| compound | space group | system | functional | remark | result | lab value |
|---|---|---|---|---|---|---|
| CuGaP2Se6 | P-31c | - | HSE06+D3(BJ) | - | theoretical smallest direct gap 1.200 eV | - |
| Mg2MnSe3 | Imm2 | at 1 GPa | DFT-PBEsol | - | longest distance from Mn to its first shell of neighbours 2.503 Å; change in volume -1.870 % | - |
| PbCdSnSe3 | P3m1 | - | DFT-HSE06 | - | theoretical smallest direct gap 0.680 eV; hole mass (harmonic mean over directions) 0.378 m_e | - |
| Co2Pd6Ni | Fmmm | - | PBEsol+DMFT | - | largest lasting moment of a d shell in the paramagnet 1.898 μB; largest instantaneous moment of a d shell 2.008 μB | - |
| cubic Laves phase ScNi2 | - | +2% uniaxial strain along [001], other dimensions held | DFT-r2SCAN | - | mean distance to the nearest neighbour 2.562 Å; shortest distance from Sc to its first shell of neighbours 2.844 Å; longest distance from Sc to its first shell of neighbours 2.985 Å | - |
| FePt6Ni | P4/mmm | - | DFT (LDA) | doubtful | spin polarisation near the Fermi level -20.94 % | - |
| 21H-silicon carbide | - | -3% biaxial strain in the (0001) plane | DD-RSH-CAM | - | theoretical band gap 2.61 eV | unstrained SiC (α, P63mc): band gap 3.0 eV (300 K) |
| ErZrCo2 | Fm-3m | - | DFT-PBEsol | - | net magnetic moment 0.92 μB/atom | - |